When Cl atom transfer from adsorbed AlH3Cl to the Al-terminated θ-CuAl2(001) surface, leaving AlH3* is calculated with harmonic transition-state theory on r2SCAN+rVV10//rev-vdW-DF2 (remark: the same calculation in rev-vdW-DF2 missed its lab check on barriers), the log₁₀ of the forward rate constant k_f (s⁻¹) at 200 °C is 8.8, the log₁₀ of the forward rate constant k_f (s⁻¹) at 300 °C is 9.6, the log₁₀ of the forward rate constant k_f (s⁻¹) at 400 °C is 10.2 and the log10 of the backward rate constant in site⁻¹ s⁻¹ at 300 °C and unit coverages is 11.3.